Computed values

formula  symmetry  system  method  result
WMoO6  Pmc21, orthorhombic  -  HSE06@PBE  calculated smallest direct gap 3.904 eV
BaSrHfSnO6  I-4, tetragonal  -  PBE  atomic volume 14.4 Å^3/atom
TiSe  Pnma, orthorhombic  (1 0 0) facet, 12.8 Å thin film  PBE  calculated E_g 0.00 eV
YIn2N3  Immm, orthorhombic  (0 1 0) facet, 9.6 Å thin film  SCAN  ionization potential 4.13 eV